When BeNi7Sn8(BO3)16 (space group R-3) is calculated with r²SCAN+U (remark: the magnetic order is undecided), the largest atomic moment is 1.74 μB, the magnetisation is 0.03 T and the lead of parallel spins over the best other order is 0.0 meV per magnetic atom.
When Y16Bi15CoO48 (yttrium bismuth cobalt oxide) (space group P1) is calculated with r2SCAN meta-GGA (remark: the magnetic order is undecided), the largest atomic moment is 2.72 μB, the magnetisation is 0.04 T and the lead of parallel spins over the best other order is 0.0 meV per magnetic atom.
We ran r2SCAN meta-GGA on Mn3Co4Ga intermetallic (space group I4/mmm) and found that its largest atomic moment is 3.12 μB, its magnetisation is 1.55 T, its size of the spin polarisation at Fermi level is 72 % and its lead of parallel spins over the best other order is 94 meV per magnetic atom.
When Sr10MnRu4O20 (strontium manganese ruthenium oxide) (space group I4/m) is calculated with r2SCAN meta-GGA (remark: the magnetic order is undecided), the largest atomic moment is 3.13 μB, the magnetisation is 0.32 T, the size of the spin polarisation at Fermi level is 98 % and the lead of parallel spins over the best other order is 2 meV per magnetic atom.
We ran r2SCAN meta-GGA on Sc6Fe2Tl intermetallic (space group Immm) and found that its largest atomic moment is 2.20 μB, its magnetisation is 0.07 T, its size of the spin polarisation at Fermi level is 6 % and its lead of parallel spins over the best other order is 17 meV per magnetic atom.
We ran r²SCAN+rVV10 on Zr3Al2 intermetallic (space group P42/mnm) (remark: the magnetic order is undecided) and found that its largest atomic moment is 0.08 μB, its magnetisation is 0.03 T, its size of the spin polarisation at Fermi level is 7 % and its lead of parallel spins over the best other order is 1 meV per magnetic atom.
We ran r2SCAN meta-GGA on Y5Se2 (yttrium selenide) (space group C2/c) and found that its largest atomic moment is 0.28 μB, its magnetisation is 0.00 T, its size of the spin polarisation at Fermi level is 0.00 % and its lead of parallel spins over the best other order is -18 meV per magnetic atom.
When CrB11S12O54 (space group P1) is calculated with r²SCAN+rVV10 (remark: the magnetic order is undecided), the largest atomic moment is 2.26 μB, the magnetisation is 0.04 T and the lead of parallel spins over the best other order is 0.0 meV per magnetic atom.
When BaCa2RuO5 (barium calcium ruthenium oxide) (space group Immm) is calculated with r2SCAN meta-GGA, the largest atomic moment is 1.08 μB, the magnetisation is 0.00 T, the size of the spin polarisation at Fermi level is 0.00 % and the lead of parallel spins over the best other order is -9 meV per magnetic atom.
We ran r2SCAN meta-GGA on Ba16Zn8OsW7O48 (space group Fm-3m) (remark: the magnetic order is undecided) and found that its largest atomic moment is 0.84 μB, its magnetisation is 0.02 T and its lead of parallel spins over the best other order is 0.0 meV per magnetic atom.
We ran DFT (PBEsol) on Mn3InN (space group Pm-3m) and found that its largest atomic moment is 1.35 μB, its magnetisation is 0.00 T, its size of the spin polarisation at Fermi level is 0.00 % and its lead of parallel spins over the best other order is -13 meV per magnetic atom. Experiment gives it a saturation moment per atom of 0.618 μB (perovskite, ferromagnetic, per Mn atom).
We ran r2SCAN meta-GGA on La6FeSn2 (space group P-62m) and found that its largest atomic moment is 2.87 μB, its magnetisation is 0.00 T, its size of the spin polarisation at Fermi level is 0.00 % and its lead of parallel spins over the best other order is -248 meV per magnetic atom.
When Mo2FeB2 (molybdenum iron boride) (space group P4/mbm) is calculated with r2SCAN meta-GGA, the largest atomic moment is 2.55 μB, the magnetisation is 0.00 T, the size of the spin polarisation at Fermi level is 0.00 % and the lead of parallel spins over the best other order is -88 meV per magnetic atom.
We ran r²SCAN+rVV10 on NaSmCoWO6 (space group P21) (remark: 4f moments left out) and found that its largest atomic moment is 2.54 μB, its magnetisation is 0.00 T and its lead of parallel spins over the best other order is -6 meV per magnetic atom.
When FeSe (iron selenide) (space group I4/mmm) is calculated with r²SCAN+rVV10, the largest atomic moment is 3.05 μB, the magnetisation is 0.00 T and the lead of parallel spins over the best other order is -336.4 meV per magnetic atom.
When RbMnGaF6 (rubidium manganese gallium fluoride) (space group Pnma) is calculated with r2SCAN meta-GGA, the largest atomic moment is 4.13 μB, the magnetisation is 0.00 T and the lead of parallel spins over the best other order is -15 meV per magnetic atom.
When Ga7Ta8TcF48 (gallium tantalum technetium fluoride) (space group P1) is calculated with r2SCAN meta-GGA (remark: the magnetic order is undecided), the largest atomic moment is 3.13 μB, the magnetisation is 0.04 T and the lead of parallel spins over the best other order is 0.0 meV per magnetic atom.
We ran r²SCAN+U on NiSnTeO6 (space group P-31c) and found that its largest atomic moment is 1.69 μB, its magnetisation is 0.00 T and its lead of parallel spins over the best other order is -1 meV per magnetic atom.
When Y6FeSb2 (yttrium iron antimonide) (space group P-62m) is calculated with r2SCAN meta-GGA, the largest atomic moment is 2.76 μB, the magnetisation is 0.03 T, the size of the spin polarisation at Fermi level is 4 % and the lead of parallel spins over the best other order is 55 meV per magnetic atom.
We ran r²SCAN+rVV10 on MnGe2I6 (space group P-31m) and found that its largest atomic moment is 4.54 μB, its magnetisation is 0.00 T and its lead of parallel spins over the best other order is -1 meV per magnetic atom.
We ran r²SCAN+rVV10 on La3BiO2 (lanthanum bismuth oxide) (space group C2/m) and found that its largest atomic moment is 0.15 μB, its magnetisation is 0.06 T and its size of the spin polarisation at Fermi level is 7 %.
When Ne63Tl (space group Fm-3m) is calculated with rev-vdW-DF2 (remark: the magnetic order is undecided), the largest atomic moment is 0.39 μB, the magnetisation is 0.01 T and the size of the spin polarisation at Fermi level is 100 %.
We ran r²SCAN+U on Sr7CuW16O48 (space group P1) and found that its largest atomic moment is 0.46 μB, its magnetisation is 0.17 T and its lead of parallel spins over the best other order is 3 meV per magnetic atom.
We ran r2SCAN meta-GGA on Mn5Co6Si (manganese cobalt silicide) (space group Immm) and found that its largest atomic moment is 3.08 μB, its magnetisation is 1.81 T, its size of the spin polarisation at Fermi level is 100 % and its lead of parallel spins over the best other order is 61 meV per magnetic atom.
We ran r2SCAN meta-GGA on UCo2Ge2 (uranium cobalt germanide) (space group I4/mmm) and found that its largest atomic moment is 2.30 μB, its magnetisation is 0.04 T, its size of the spin polarisation at Fermi level is 11 % and its lead of parallel spins over the best other order is -70 meV per magnetic atom.
When Mg3VO4 (magnesium vanadium oxide) (space group P2/c) is calculated with r²SCAN+U, the largest atomic moment is 2.20 μB, the magnetisation is 0.00 T and the lead of parallel spins over the best other order is -144 meV per magnetic atom.
We ran r2SCAN meta-GGA on LiNd2RuO6 (space group P21/c) (remark: 4f moments left out) and found that its largest atomic moment is 1.56 μB, its magnetisation is 0.00 T and its lead of parallel spins over the best other order is -16 meV per magnetic atom.
We ran r2SCAN meta-GGA on IrO2 (space group Pa-3) and found that its largest atomic moment is 0.28 μB, its magnetisation is 0.25 T, its size of the spin polarisation at Fermi level is 22 % and its lead of parallel spins over the best other order is 12 meV per magnetic atom.
When ZrGa26As27 (zirconium gallium arsenide) (space group F-43m) is calculated with r2SCAN meta-GGA (remark: the magnetic order is undecided), the largest atomic moment is 0.41 μB, the magnetisation is 0.01 T, the size of the spin polarisation at Fermi level is 95 % and the lead of parallel spins over the best other order is 0.0 meV per magnetic atom.
We ran r2SCAN meta-GGA on VFe3Al2 intermetallic (space group P-3m1) (remark: the magnetic order is undecided) and found that its largest atomic moment is 2.03 μB, its magnetisation is 0.00 T and its size of the spin polarisation at Fermi level is 0.00 %.
When Sc11Ga20NbO48 (scandium gallium niobium oxide) (space group F222) is calculated with r2SCAN meta-GGA (remark: the magnetic order is undecided), the largest atomic moment is 1.13 μB, the magnetisation is 0.03 T and the lead of parallel spins over the best other order is 0.0 meV per magnetic atom.
When CaMn5I12 (space group C2/m) is calculated with r²SCAN+U+rVV10 (remark: the magnetic order is undecided), the largest atomic moment is 4.64 μB, the magnetisation is 0.09 T and the lead of parallel spins over the best other order is -1 meV per magnetic atom.